- AuZn3 (Pmm2), on the lattice of AuAg3: PET-OMAD-S (machine-learned potential) K0 51 GPa
- Sr2Os4GeP3 (Amm2): MACE-MPA-0 (machine-learned potential) K0 80 GPa
- C20H13Br2Sb (P-1, triclinic): PET-OMat-S+D3(BJ) (machine-learned potential) (remark: doubtful: it relaxed to a cell whose proportions differ from the given one's by over 8%) K0 11 GPa
- ordered AlSe0.2S0.8 (Immm, orthorhombic): PET-OMAD-S (machine-learned potential) K0 68 GPa
- V3NiN (Pm-3m, cubic): MACE-MPA-0 (machine-learned potential) K0 231 GPa
- Ca4PS2Cl (I4/mmm, tetragonal): HSE06 hybrid DFT K0 51 GPa
- Ga4P3N (Pm-3m, cubic), lattice parameters set to Ga4As3N values: DFT (PBEsol) K0 62 GPa
- Ba3Nb2ZrO9 (P-3m1, trigonal): SevenNet-0 (machine-learned potential) K0 154 GPa
- Rb3K2LiP2 (R-3m, rhombohedral): r2SCAN meta-GGA K0 17 GPa
- Cd3Be2S5 (Imm2, orthorhombic): PET-OMat-S (machine-learned potential) K0 65 GPa
- Mg4Sn3 (Immm): DFT (PBEsol) K0 48 GPa
- Mn3NP (Cmcm): r2SCAN meta-GGA (remark: doubtful) K0 118 GPa
- half-Heusler NbIrGe: PET-OMat-S (machine-learned potential) K0 190 GPa
- IrRu8 (I4/mmm): DFT (PBEsol) K0 348 GPa
- ordered Ga0.8Al0.2As (I-4, tetragonal): DFT (PBEsol) K0 71 GPa
- Mg2Ge2S3Se (R-3m, rhombohedral): PET-OMat-S (machine-learned potential) K0 65 GPa
- CsGeSbBr6 (P312, trigonal): MACE-MPA-0 (machine-learned potential) K0 11 GPa
- Cs2Cu2ZrTe4 (P1, triclinic): PET-OMAD-S (machine-learned potential) K0 15 GPa
- Nb8Rh (Fmmm, orthorhombic): DFT (PBEsol) K0 198 GPa
- KZnP (P-6m2, hexagonal): HSE06 hybrid DFT K0 39 GPa
- LuFeSi (I4/mmm, tetragonal): PET-OMat-S (machine-learned potential) K0 102 GPa
- Hf2PtS6 (P-3m1): r2SCAN+D3(BJ) K0 44 GPa
- ordered PdGe1.5Si0.5 (Aem2, orthorhombic): PET-OMat-S (machine-learned potential) K0 108 GPa
- Ta4Zr (I4/m, tetragonal): PET-OMat-S (machine-learned potential) K0 151 GPa